ZrAgGa (P-62m)
functional: DFT-r2SCAN
bulk modulus: 121 GPa

Cd3MnS3Se (P4/mmm, #123)
functional: PET-OMat-S (machine-learned potential)
remark: not the ground state
bulk modulus: 71 GPa

Cu3GaTe4 (I-42m)
functional: PET-OMat-S (machine-learned potential)
bulk modulus: 51 GPa

TiNi6Sb (P4/mmm, #123)
functional: MACE-MPA-0 (machine-learned potential)
bulk modulus: 172 GPa

CrPtPdNi (P2/m, #10)
functional: MACE-MPA-0 (machine-learned potential)
remark: not the ground state
bulk modulus: 169 GPa

V3PtN (Pm-3m)
functional: DFT-HSE06
bulk modulus: 286 GPa

Ba5As2OTe (P4/mmm, #123)
functional: DFT-PBEsol
bulk modulus: 37 GPa

MgMnSi (P4/nmm, #129)
functional: rVV10
bulk modulus: 95 GPa